Task: estimate the r²SCAN+rVV10+SOC result for CCl3F3Sn (No. 12) (remark: doubtful).
Answer: hole mass (harmonic mean over directions) 3.007 m_e